an As vacancy near the interface of HfO2 on In-terminated InAs(001), 1.9 Å into the InAs from interface 1, the upper cation-terminated (001) face of InAs against HfO2, at a site bonded to 4 In by HSE (remark: one site in one model; one charge is only metastable; includes a wider rearrangement of the stack; not converged with the cell's size; this method missed its lab check; includes rebonding) → ET,vert(-2→-3) − EV(InAs) 1.34 eV, relaxation energy after the vertical transition from charge -2 to -3 0.41 eV, ET,vert(-3→-2) − EV(InAs) 0.56 eV, relaxation energy after the vertical transition from charge -3 to -2 0.37 eV, mass-weighted atomic displacement on charge capture or emission, ΔQ (-2/-3) 6.4 amu^½ Å